{"formula": "PtCu₅Zn₆", "sg": "Immm", "case": "neutral Cu monovacancy (site 3 of 3), cell size N_atoms = 36", "xc": "HSE06 hybrid DFT", "D(E) averaged from about 0.4 eV below to about 0.4 eV above EF [states/eV per atom]": 0.229}
{"formula": "AgTl₂CrCl₆", "sg": "C2/m", "case": "(010) facet, 6.9 Å thick film", "xc": "DFT (PBEsol)", "highest spin moment of any atom [μB]": 2.696}
{"formula": "SrRh₂", "sg": "P6₃/mmc", "case": "(101̄0) facet, 4.7 Å thick film", "xc": "r2SCAN meta-GGA", "D(E) averaged from about 0.2 eV below to about 0.2 eV above EF [states/eV per atom]": 1.080}
{"formula": "hafnium dioxide", "sg": "Pca2₁", "case": "H substitutional on O (4-fold site), H doping level: 6.25%", "xc": "r2SCAN meta-GGA", "net spin magnetisation per cell [μB]": 1, "highest spin moment of any atom [μB]": 0.090}